Compound  Symmetry  System  Theory  Remark  Work function [eV]
Pt3Ir  P4/mmm  (110) facet, 5.9 Å film  PBE  -  5.58
IrPtAl3  P3m1  (11-20) surface, 8.4 Å film  PBE  -  4.75
NiRuGe2  P21  (001) facet, 14.2 Å film  PBEsol  -  4.55
AlIn2P3  P-3m1  (10-10) facet, 9.8 Å film  PBE  -  4.56
Fe3Co  -  (010) film, about 8 Å thick ({110} on the underlying cubic axes), with Cu for the outermost Co  LDA  -  4.82
Cu2Ni  -  (010) thin film, about 7 Å thick  PBEsol  -  4.89
monoclinic WP2  -  (110) facet, 8.7 Å film  LDA  -  4.99
LaI2  I4/mmm  isolated sheet, 3 layers  PBE+D3(BJ)  -  3.82
ThPd2Si2  -  (100) film, about 10 Å thick, with Ni for the outermost Pd  PBEsol  -  3.97
Au2Pd  I4/mmm  (001) facet, 5.9 Å film  PBE  -  5.13
AuCu3-type Sn3La  -  (111) facet, 13.7 Å film  PBEsol  -  3.71
CuSnO2  P4mm  sheet, 1 layer  LDA  doubtful  5.26
AlYLiSi2  Imm2  (100) facet, 4.0 Å film  PBEsol  -  3.46
L10 NiPt  P4/mmm  (101) surface, 13.0 Å film  r2SCAN  doubtful  5.01
Co3Ag  Pm-3m  (111) facet, 6.4 Å film  PBE  -  4.88
Cd3Nb  Pm-3m  (111) facet, 7.3 Å film  r2SCAN  -  4.13